HSE06 on r2SCAN geometries predicts that tetragonal SnO2 (P42/mnm) doped with 8.6×10²⁰ cm⁻³ Ce (3.12% of the Sn sites) (periodic charge-neutral doping, pristine r2SCAN lattice constants, SOC not included) (remark: this method missed its lab check) has a theoretical ΔEg on doping (host-like band edges) of 0.188 eV.
HSE06 on r2SCAN geometries gives InAs (F-43m) with Cd on 6.25% of the In sites (1.1×10²¹ cm⁻³) (periodic array of neutral dopants, at the undoped r2SCAN+rVV10 lattice, no spin-orbit coupling) (remark: this method missed its lab check) a theoretical ΔEg on doping (host-like band edges) of -0.005 eV.
r2SCAN on r2SCAN+rVV10 geometries gives 2H-WSe2 (P63/mmc) with a substitutional Re_W density of 6.7×10²⁰ cm⁻³ (4.17% of the W sublattice) (bulk layered crystal, periodic array of neutral dopants, at the undoped r2SCAN+rVV10 lattice, site symmetry mm2, no spin-orbit coupling) (remark: not checked against measurements; another form is close in energy, and other methods may prefer it; other states lie between the host-like edges) a theoretical ΔEg on doping (host-like band edges) of 0.018 eV.
TASK on r2SCAN geometries gives In2O3 (Ia-3) doped with tungsten to 9.5×10²⁰ cm⁻³ (3.12% of the indium sites) (neutral impurity under periodic boundary conditions, site surrounded by 6 O, site-symmetry group 2, cell held at the undoped r2SCAN lattice, without spin-orbit coupling) (remark: the same calculation in HSE06 missed its lab check; another form is close in energy, and other methods may prefer it) a theoretical ΔEg on doping (host-like band edges) of 0.028 eV.
LAK on r2SCAN geometries predicts that Al-doped InGaZnO4 (R3m, 11.1% of In sites substituted, 1.4×10²¹ cm⁻³) (crystalline, Ga and Zn in distinct layers, ordered neutral dopants, lattice constants fixed at pristine r2SCAN values, SOC neglected) (remark: the same calculation in HSE06 missed its lab check) has a theoretical ΔEg on doping (host-like band edges) of 0.002 eV.
LAK on r2SCAN geometries gives 4H-SiC (P63mc) with Sn on 1.56% of the C sites (7.6×10²⁰ cm⁻³) (periodic array of neutral dopants, site beside 4 Si (hexagonal), at the undoped r2SCAN lattice, site symmetry 3m, no spin-orbit coupling) (remark: the same calculation in HSE06 missed its lab check; another form is close in energy, and other methods may prefer it; other states lie between the host-like edges) a theoretical ΔEg on doping (host-like band edges) of 0.086 eV.
TASK on r2SCAN geometries gives Nb-doped InGaZnO4 (R3m, 11.1% of Ga sites substituted, 1.4×10²¹ cm⁻³) (crystalline, separate Ga and Zn layers, periodic dopants (q = 0, site sym. m), undoped r2SCAN cell, w/o SOC) (remark: the same calculation in HSE06 missed its lab check; another form is close in energy, and other methods may prefer it) a theoretical ΔEg on doping (host-like band edges) of 0.077 eV.
LAK on r2SCAN geometries predicts that cubic SiC (3C, F-43m) with 3.12% of the carbon atoms replaced by antimony (1.5×10²¹ cm⁻³) (periodic charge-neutral doping, pristine r2SCAN lattice constants, SOC not included) (remark: the same calculation in HSE06 missed its lab check) has a theoretical ΔEg on doping (host-like band edges) of -0.618 eV.
LAK on r2SCAN geometries gives ZnO (P63mc) with Lu on 2.78% of the Zn sites (1.2×10²¹ cm⁻³) (periodic array of neutral dopants, at the undoped r2SCAN lattice, no spin-orbit coupling) (remark: the same calculation in HSE06 missed its lab check) a theoretical ΔEg on doping (host-like band edges) of 0.031 eV.
LAK on r2SCAN+rVV10 geometries gives 2H-WSe2 (P63/mmc) with 6.25% of the Se atoms replaced by P (2.0×10²¹ cm⁻³) (layered crystal in bulk form, neutral dopant superlattice, r2SCAN+rVV10 cell parameters of the undoped host, SOC excluded) (remark: the same calculation in HSE06 missed its lab check) a theoretical ΔEg on doping (host-like band edges) of -0.276 eV.
LAK on r2SCAN geometries gives diamond-structure Si (Fd-3m) in which In replaces 0.463% of the atoms (N_In = 2.3×10²⁰ cm⁻³) (periodic charge-neutral doping, pristine r2SCAN lattice constants, SOC not included) (remark: the same calculation in HSE06 missed its lab check) a theoretical ΔEg on doping (host-like band edges) of -0.084 eV.
HSE06 on r2SCAN geometries predicts that SnO2 (P42/mnm) doped on the Sn site at an atomic ratio Si/(Si+Sn) of 6.25% (1.7×10²¹ cm⁻³) (periodic charge-neutral doping, pristine r2SCAN lattice constants, SOC not included) (remark: this method missed its lab check) has a theoretical ΔEg on doping (host-like band edges) of -0.263 eV.
TASK on r2SCAN geometries gives Si (Fd-3m) with C on 1.85% of the Si sites (9.2×10²⁰ cm⁻³) (periodic array of neutral dopants, at the undoped r2SCAN lattice, no spin-orbit coupling) (remark: the same calculation in HSE06 missed its lab check; other states lie between the host-like edges) a theoretical ΔEg on doping (host-like band edges) of -0.021 eV.
DFT (r2SCAN) predicts that heavily tin-doped 3C-SiC (F-43m) with 0.926% carbon-site substitution (4.5×10²⁰ cm⁻³) (periodic charge-neutral doping, pristine r2SCAN lattice constants, SOC not included) (remark: the same calculation in HSE06 missed its lab check; other states lie between the host-like edges) has a theoretical ΔEg on doping (host-like band edges) of 0.073 eV.
HSE06 on r2SCAN geometries predicts that cubic SiC (3C, F-43m) with 6.25% of the silicon atoms replaced by tellurium (3.0×10²¹ cm⁻³) (periodic charge-neutral doping, pristine r2SCAN lattice constants, SOC not included) (remark: this method missed its lab check) has a theoretical ΔEg on doping (host-like band edges) of -0.282 eV.
LAK on r2SCAN geometries predicts that diamond-structure Si (Fd-3m) in which Al replaces 1.56% of the atoms (N_Al = 7.7×10²⁰ cm⁻³) (periodic charge-neutral doping, pristine r2SCAN lattice constants, SOC not included) (remark: the same calculation in HSE06 missed its lab check) has a theoretical ΔEg on doping (host-like band edges) of -0.076 eV.